| Compound | Symmetry | Method | Valence spin splitting [meV] | Conduction spin splitting [meV] |
|---|---|---|---|---|
| C22H16N2O | P1, triclinic | r2SCAN+SOC | 0.00 | 0.00 |